First-principles data

vdW-DF2 predicts that hcp magnesium metal has a bulk modulus of 35 GPa. As measured, it has a bulk modulus of 35.7 GPa.